Computed values

| compound | symmetry | case | method | remark | result | experiment |
|---|---|---|---|---|---|---|
| In₂Al₅As₄P₃ | R3m | +0.5% biaxial strain in the (0001) plane | PBE0+SOC | - | computed lowest direct bandgap 2.459 eV | - |
| Hf3TiRh2 | P4mm | - | DFT-PBEsol | - | lowest zone-center optical phonon frequency (negative if imaginary) 65.14 cm⁻¹ | - |
| NaAgGa2Te4 | I-4 | - | PET-OMat-S (machine-learned potential) | - | cell volume per atom 33.5 Å3/atom | - |
| Zr₂AuB₂ | Cmmm | on the lattice of Ti2AuB2 | MS0 | - | DOS within ~0.2 eV of EF 0.323 states/eV per atom | - |
| ordered Ba₀.₂₅Sr₀.₇₅Cl₂ | Pm3̄m | - | r2SCAN50 | doubtful: it includes the strain energy of another functional's geometry | ΔE_mix vs. Fm3̄m SrCl₂ and Fm3̄m BaCl₂ 6.756 meV/atom | - |
| SbTaO₄ | Pnc2 | - | MACE-MPA-0 (machine-learned potential) | - | formation energy -2.32 eV per atom | - |
| KSePS | Cc | - | vdW-DF3-opt2 | - | computed energy gap 1.51 eV | - |
| Al2BP3 | P3m1 | at 1.5 GPa | DFT-HSE06 | - | computed energy gap 1.77 eV | - |
| Zr₄PtCu | I422 | - | r2SCAN-L | - | formation energy -0.44 eV per atom | - |
| AgInSe₂ | R3̄m | +0.75% biaxial strain in the (11-20) plane | MACE-MPA-0 (machine-learned potential) | - | lowest zone-center optical phonon frequency (negative if imaginary) 40.59 cm⁻¹ | - |
| Ru₂Si₃ | I4/mmm | - | DFT-HSE06 | - | magnetic moment 0.32 μ_B/atom | - |
| ordered Mg₀.₂₅Hg₀.₇₅O | I4/mmm | - | DFT (LDA) | - | DOS within ~0.2 eV of EF 0.204 states/eV per atom | - |
| CaCuF₄ | P2₁/c | - | DFT-HSE06 | - | average of the 6 shortest interatomic distances from the Ca site 2.266 Å | - |
| CsLiGa2S4 | I-4 | - | PET-OMAD-S (machine-learned potential) | - | lowest zone-center optical phonon frequency (negative if imaginary) 23.21 cm⁻¹ | - |
| PbAg₂SiS₃Se | P1 | - | optPBE-vdW | - | cell volume per atom 23.9 Å3/atom | - |
| K₂LiAs | R3m | - | WC | - | computed lowest direct bandgap 0.379 eV | - |
| Hf₂VSe₄Te₂ | P3m1 | - | r2SCAN+rVV10 | - | DOS within ~0.2 eV of EF 0.303 states/eV per atom; spin polarization around the Fermi energy 66.13 %; maximum site-projected spin moment 1.595 Bohr magnetons | - |
| ZnZr3 | Pmm2 | - | MS1 | doubtful: the average over energy may be far from the value at the Fermi level itself, and can even change the other way | DOS within ~0.2 eV of EF 1.052 states/eV per atom | - |
| SnPbGe₁₀ | Cm | - | DFT-PBEsol | - | bulk modulus B0 58 GPa | - |
| Cd₃SnSe₄ | I4̄2m | +2% uniaxial strain along [100], other dimensions held | HSEsol | - | computed energy gap 1.51 eV | - |
| TaGa₂Al₃ | P4̄m2 | - | HISS | without LO-TO splitting | highest optical phonon frequency at Γ 340 cm⁻¹ | - |
| TiAg | Pmma | - | EAM (force field) | without LO-TO splitting | highest optical phonon frequency at Γ 244 cm⁻¹ | - |
| InGaAl₂N₃As | Pm | - | DFT (LDA) | - | formation energy -0.57 eV per atom | - |
| PbCdBr₂I₂ | C2/m | +2.25% shear strain between [010] and [001] | PET-OMat-S+D3(BJ) (machine-learned potential) | - | lowest zone-center optical phonon frequency (negative if imaginary) 29.70 cm⁻¹ | - |
| KIF₂ | P6₃/mmc | -1.5% biaxial strain in the (10-10) plane | HSEsol | - | lowest zone-center optical phonon frequency (negative if imaginary) -31.94 cm⁻¹ | - |
| Pb3SnSe4 | P4/mmm | - | DFT-HSE06 | - | computed lowest direct bandgap 0.215 eV | - |
| InGa₄SbP₄ | Cm | - | PET-MAD-S 1.6+D3(BJ) (machine-learned potential) | - | formation energy -0.39 eV per atom | - |
| AgHBrI | Pm | - | SCAN | doubtful: it includes the strain energy of another functional's geometry | formation energy -0.27 eV per atom | - |
| Rb2Ag2ThS4 | C2/m | - | DFT-PBEsol | - | GH 19.12 GPa; Hill-averaged Young's modulus 49.15 GPa; νH 0.285; speed of sound (longitudinal, polycrystalline) 3.428 km/s; shear sound speed (polycrystalline) 1.879 km/s | - |
| HfZr3Pd2 | P4mm | - | PET-OMat-S (machine-learned potential) | - | GH 40.88 GPa; Hill-averaged Young's modulus 110.1 GPa; C11 182.8 GPa; C12 92.22 GPa; C13 103.7 GPa; C33 126.6 GPa | - |
| ZrCuAg | P4/nmm | - | DFT-HSE06 | - | bulk modulus B0 106 GPa | - |
| rutile GeO2 | P42/mnm | - | G0W0+BSE | - | n(589 nm) with excitonic effects 1.932 | refractive index = 2.05 (tetragonal, rutile) |